The band of the wag of NH2 bonded to Hf and Si (mixed with the rock of NH2 bonded to Si; twist of NH2 bonded to Hf and Si; the higher in wavenumber of 2 such; one mode per cell) at the reacting site after the step N-HfCl(NH2)2* + NH3 → N-Hf(NH2)3* + HCl (earlier: HfCl4 binds at N-H and loses Cl as HCl, then NH3 replaces the grafted group's Cl with NH2, releasing HCl (twice)) on β-phase Si<sub>3</sub>N<sub>4</sub> (0001) surface with areal densities of 6.0 NH<sub>2</sub>/nm² and 6.0 NH/nm² (1.5 nm² per periodic cell) was studied in rev-vdW-DF2 (remark: such values missed their lab check in r2SCAN+rVV10; the product may have lower forms), where its wave number (harmonic) equals 948 cm⁻¹.
Within r2SCAN+rVV10, the band of the Si-O stretch of OH bonded to Si (mixed with the bend of OH bonded to Si; motion of the slab's own bonds; the lower in wavenumber of 2 such; 2 modes per cell) at the reacting site before the step O-SiMe3* + SiH(NMe2)3 → O-SiH(NMe2)2* + SiMe3(NMe2) (earlier: SiMe3(NMe2) binds at O-H and loses NMe2 as HNMe2) on α-cristobalite SiO2(101) with 4.9 single silanols per nm² (1.6 nm² cell) (remark: such values missed their lab check in r2SCAN+rVV10) is found to have an intensity-weighted mean harmonic frequency of 902 cm⁻¹ and a harmonic band position after H → D exchange of 852 cm⁻¹.
The band of the Hf-O stretch of O bonded to two Hf and Ru (mixed with the antisymmetric Hf-O stretch of O bonded to three Hf and Ru; Ru-O stretch of O bonded to two Hf and Ru; the higher in wavenumber of 2 such; one mode per cell) at the reacting site after the step O-H* + RuCp2 → O-Ru(C5H5)* + CpH on hydroxylated m-HfO<sub>2</sub>(-111) surface (OH coverage: 2.3 nm⁻² terminal, 2.3 nm⁻² bridging) (1.3 nm² per periodic cell) was studied in PBEsol (remark: such values missed their lab check in r2SCAN+rVV10; the product may have lower forms; less sure, as it couples to atoms that were held), where its wave number (harmonic) equals 570 cm⁻¹.
Ge on Ga's site next to interstitial F in wurtzite GaN in P63mc (charge 0, Cs symmetry, local vibrational mode: the highest of 8 found about its light atoms, mostly of atoms other than the defect's F) was studied in HSE06 at r2SCAN's lattice (remark: further local modes may be missing), where its wave number within the harmonic approximation equals 811 cm⁻¹.
The C–C complex (C<sub>Al</sub>–C<sub>Al</sub>) in α-aluminum(III) oxide in R-3c, #167 (charge -2, Ci symmetry, local vibrational mode: the 5th highest of 5) was studied in r²SCAN (remark: its lab check passed, but had no case like this), where its wave number within the harmonic approximation equals 1019 cm⁻¹ and its harmonic wavenumber for ¹²C → ¹³C isotopic substitution at both C sites of the defect equals 1008 cm⁻¹.
Al on Y's site next to interstitial O in cubic Y2O3 in Ia-3 (charge -2, C1 symmetry, local vibrational mode: the 3rd highest of 5, mainly a stretch of O-Al) was studied in RPBE at r2SCAN's lattice (remark: its lab check passed, but had no case like this), where its wave number within the harmonic approximation equals 691 cm⁻¹.
Within r²SCAN, the Si–Sc complex (Si<sub>Zr</sub>–Sc<sub>Zr</sub>) in monoclinic zirconium(IV) oxide in P2<sub>1</sub>/c, #14 (charge -1, C1 symmetry, local vibrational mode: the 2nd highest of 3) (remark: its lab check passed, but had no case like this) is found to have a wave number within the harmonic approximation of 873 cm⁻¹ and a harmonic LVM frequency ω with ³⁰Si instead of ²⁸Si as the defect Si atom of 870 cm⁻¹.
Within r2SCAN+rVV10, the band of the torsion of OH bonded to Ga (one mode per cell) at the reacting site before the step O-GaMe2* + H2O → O-GaMe(OH)* + CH4 (earlier: GaMe3 binds at O-H and loses Me as CH4) on amorphous InGaZnO<sub>4</sub> surface model (OH coverage = 6.9 nm⁻²) (1.2 nm² per periodic cell) (remark: such values missed their lab check in r2SCAN+rVV10; one small patch, and a learned potential made the glass) is found to have a wave number (harmonic) of 485 cm⁻¹ and a harmonic band position after H → D exchange of 355 cm⁻¹.